First-principles data

Calculations on Zr3MoC4 (C2/m) with DFT (PBEsol) yield a shortest C–X distance (X in the first shell) of 2.223 angstrom and a maximum first-shell C–neighbour separation r_max of 2.341 angstrom.
Calculations on SnSi6C3 (Cm, No. 8) with DFT (PBEsol) yield a shortest C–X distance (X in the first shell) of 1.662 angstrom and a maximum first-shell C–neighbour separation r_max of 1.928 angstrom.
Calculations on Ti5NbC3N3 (Cm) with DFT (r2SCAN) yield a shortest C–X distance (X in the first shell) of 2.066 angstrom and a maximum first-shell C–neighbour separation r_max of 2.177 angstrom.
With DFT (r2SCAN), we obtain for Ti4Nb2C3N3 (Pm, No. 6) a shortest C–X distance (X in the first shell) of 2.118 angstrom and a maximum first-shell C–neighbour separation r_max of 2.183 angstrom.
With DFT (r2SCAN), we obtain for Sn2Si4C3Ge3 (Cm) a shortest C–X distance (X in the first shell) of 1.898 angstrom and a maximum first-shell C–neighbour separation r_max of 2.291 angstrom.
Calculations on CSi7 (Pm, No. 6) with DFT (r2SCAN) yield a shortest C–X distance (X in the first shell) of 1.944 angstrom and a maximum first-shell C–neighbour separation r_max of 2.096 angstrom.
With DFT (PBE), we obtain for ordered Sn0.4Si0.6C (Cm, No. 8) a shortest C–X distance (X in the first shell) of 1.875 angstrom and a maximum first-shell C–neighbour separation r_max of 2.200 angstrom.
With DFT (PBEsol), we obtain for SnCO4 (Cc) a shortest C–X distance (X in the first shell) of 1.370 angstrom and a maximum first-shell C–neighbour separation r_max of 1.432 angstrom.